DFT results

(2×2) phase of fcc-site O on Ir(111) at 1/4 ML coverage, surface Ir atom (bonded to O and 9 Ir, and to Ru of the adsorbate; 1.1 Å below the adsorbate-free surface's top heavy atom; one of 3 alike) beside the adsorbed product of the step RuCp2 → Ru(C5H5)* + C5H5*, coverage 0.98 per nm²
functional: RPBE ΔSCF on r2SCAN+rVV10 geometries
remark: its lab check passed, but had no case like this; the product may have lower forms
Ir 4f7/2 core-level binding energy (CLBE, Fermi-level reference, aligned to one measured peak): 60.84 eV
XPS chemical shift of Ir 4f7/2 from the substrate component: 0.03 eV